compound & theory & remark & result \\
\hline
isolated Co adatom on Cu(100) with 25% Al in the top layer & PBEsol & not checked against measurements; the added element's arrangement is assumed & hopping diffusion barrier in the easiest direction 0.790 eV; barrier for exchange with a surface atom 0.793 eV \\
a single Mo adatom on Mo(110) with Zr in a quarter of its top layer & RPBE & not checked against measurements; the added element's arrangement is assumed & hopping diffusion barrier in the easiest direction 1.736 eV \\